According to r2SCAN, O_i near the a-HfO2/a-InGaZn4O7 interface (1.6 Å into amorphous HfO2 from interface 2, bonded to 1 O at charge +2 and to 1 Hf + 1 In + 2 Zn at charge -2) (remark: one site in one model; the glass itself may hold the carrier; the defect moves or rebonds away from this site; its depth differs with its charge; the same calculation in HSE06 missed its lab check) has a thermodynamic charge-state transition energy (-1/-2) measured from the valence band top of amorphous InGaZn4O7 of 0.64 eV.

At the HISS level, C on O's site near the interface of amorphous Al2O3 on amorphous InGaZn4O7 (1.9 Å into the amorphous InGaZn4O7 from interface 1) (remark: one site in one model; the glass itself may hold the carrier; includes a wider rearrangement of the stack; an unsure charge correction; the same calculation in HSE06 missed its lab check) shows a thermodynamic charge-state transition energy (+6/-2) measured from the valence band top of amorphous InGaZn4O7 of 2.99 eV.